Computed values

crystal & symmetry & system & method & remark & result \\
\hline
HfNbPd & - & (100) film, about 8 Å thick (on the ordered crystal's own axes) & HSE & - & work function 3.56 eV \\
tetragonal NbNiSi2 & P4/nmm & - & r²SCAN & - & density of states within about 0.4 eV of the Fermi level 0.434 states/eV per atom; spin polarisation near the Fermi level -20.98 %; largest spin moment on one atom 0.434 μB \\
rhombohedral Co3RhTe4Br4 & R3m & - & rVV10 & doubtful & hole mass (harmonic mean over directions) 1.453 m_e \\
MgCu2SiSe3Te & Cm & (010) surface, 16.3 Å film & r²SCAN & - & calculated smallest direct gap 1.717 eV \\